| compound | space group | system | method | result |
|---|---|---|---|---|
| wurtzite aluminum nitride | P63mc | Be_Al-Ca_Al associate, charge -1, spin 1/2, about C1 symmetry, nucleus: Al with 4 N at 1.85 to 1.92 Å, 1.92 Å from the atom with the most spin | DFT-HSE06 | ²⁷Al quadrupolar coupling constant 5.84 MHz; EFG asymmetry parameter η 0.72; site spin magnetisation (Voronoi-cell integration) 0.002 electrons; s contribution to the site's PAW-sphere spin magnetisation -0.003 electrons; p-projected spin magnetization within the atom's PAW sphere -0.005 electrons; d-orbital spin population in the atom's PAW sphere 0.004 electrons |
| alpha-aluminium oxide | - | Zr_Al-Zr_Al associate, charge -1, spin 1/2, about Ci symmetry, nucleus: Al with 6 O at 1.83 to 2.11 Å, 2.77 Å from the atom with the most spin, mean of 2 alike | DFT-HSE06 | ²⁷Al quadrupolar coupling constant -8.08 MHz; EFG asymmetry parameter η 0.41; site spin magnetisation (Voronoi-cell integration) 0.002 electrons; s contribution to the site's PAW-sphere spin magnetisation 0.001 electrons; p-projected spin magnetization within the atom's PAW sphere 0.001 electrons; d-orbital spin population in the atom's PAW sphere 0.001 electrons |
| sinoite (disilicon dinitride oxide) | - | Al_Si-N_O associate, charge 0, spin 1, about C1 symmetry, nucleus: Al with 4 N at 1.78 to 1.88 Å, part of the defect, 1.88 Å from the atom with the most spin | r2SCAN on HSE06 geometries | ²⁷Al quadrupolar coupling constant 10.3 MHz; site spin magnetisation (Voronoi-cell integration) -0.010 electrons |
| wurtzite zinc(II) oxide | P63mc | Al_Zn-Cu_Zn associate, charge +1, spin 1/2, about Cs symmetry, nucleus: Al with 4 O at 1.77 to 1.79 Å, part of the defect, 3.28 Å from the atom with the most spin | DFT-HSE06 | ²⁷Al quadrupolar coupling constant -0.57 MHz; site spin magnetisation (Voronoi-cell integration) 0.000 electrons |